r²SCAN predicts that Si: silicon with 2 B, 1 F and 1 H added, and 1 Si removed, in charge state −1, structure 3e340c has an energy from the start of -1.78 eV.

PBEsol gives Al2O3: the α-Al2O3(0001) surface with 2 F, 2 O and 2 H added, structure ceea28 an energy from the start of -0.54 eV.

PBEsol predicts that SiO2: α-quartz with 1 Al and 1 H added, and 2 O and 1 Si removed, in charge state +2, structure 96ef3a has an energy from the start of -1.94 eV.

r²SCAN predicts that HfO2: the (−111) surface of monoclinic HfO2 with 2 F and 2 H added, and 1 O removed, structure 64a9ac has an energy from the start of -3.13 eV.

PBEsol gives SiC: 4H-SiC with 1 N added, and 1 C and 1 Si removed, in charge state −1, structure b1f64d an energy from the start of -1.82 eV.

PBEsol predicts that In2O3 defect structure 34780b (atoms added: 2 Ga, 1 O and 1 Si, atoms removed: 3 In, charge: −1) has an energy from the start of 0.07 eV.

r²SCAN predicts that GaN: the GaN(10−10) surface with 1 Mg and 1 O added, structure db3e25 has an energy from the start of -1.39 eV.

PBEsol predicts that ZrO2: monoclinic ZrO2 with 1 Nb added, and 1 O and 1 Zr removed, in charge state +1, structure c73f0b has an energy from the start of -0.25 eV.

PBEsol predicts that MoS2: monolayer MoS2 with 1 H added and 3 Mo removed, structure 6d1972 has an energy from the start of -2.95 eV.